Simulation summary

## amorphous Ga-Zn oxide (Ga:Zn = 1:1), O atom (of those within 4 Å) whose 1s level changes most at an O vacancy holding two H (charge 0)
r2SCAN ΔSCF results
remark: not checked against measurements; a learned potential made the glass; some sites include a lasting rearrangement of the glass
avg. ΔBE(O 1s) (8 sites, vs. mean O BE of the defect-free film): 0.05 eV
O 1s chemical shift with respect to the average O 1s binding energy in the defect-free film, lowest of 8 sites: -0.92 eV
ΔBE(O 1s) relative to the O mean in the defect-free film (max of 8 sites): 0.54 eV
1σ spread of the O 1s core-level binding-energy shift over 8 sites: 0.52 eV

## bixbyite yttrium(III) oxide, Y monovacancy, Y site type: 6 × O at mean 2.28 Å, spin polarization 1 μB at q = 0 and 0 μB at q = -1
r2SCAN results
remark: one charge is never the lowest (negative U); such values missed their lab check
luminescence band width at 0 K for capture of an electron by the defect with charge 0: 0.59 eV

## SiO2 on Si(001), Si dangling bond (backed by three Si, a centre of the Pb family) near the interface, 0.9 Å into the Si from interface 1, total charge 0, reaction: Si-H + H2O → Si-OH + H2
r2SCAN+rVV10 results
remark: one path at one site in one model; the reactants have a lower arrangement; not checked against measurements
initial state (IS) energy with the noninteracting neutral passivated defect and H₂O gas molecule as the reference: -0.03 eV

## luzonite Ga₀.₇₅Al₀.₂₅As, Fe interstitial defect, atomically ordered alloy
DD-RSH-CAM results
remark: a lower state may be missing; a less sure level; may be too deep; less sure for a partly filled d or f shell; this method missed its lab check
(1+/0) defect level above the top of the valence band: 1.79 eV
(1+/0) defect level below the bottom of the conduction band: 0.10 eV